Formula & Symmetry & Theory & Bulk modulus in the Reuss approximation at 300 K calculated with the PBEsol functional [GPa] & measured \\
\hline
9R-elemental silicon & - & PBEsol, Reuss's bound at 300 K & 92.1 & Si (cubic diamond, Fd-3m): bulk modulus 98 GPa (298 K) \\
MgRh2TiO6 & R3 & PBEsol, Reuss's bound at 300 K & 206.0 & - \\
cubic ScHfCo$_{4}$ & F$\bar{4}$3m & PBEsol, Reuss's bound at 300 K & 191.8 & - \\
orthorhombic FeCoB$_{2}$ & Pmc2$_{1}$ & PBEsol, Reuss's bound at 300 K & 304.3 & - \\
tetragonal BaCaLa$_{2}$O$_{2}$F$_{6}$ & P4mm & PBEsol, Reuss's bound at 300 K & 84.9 & - \\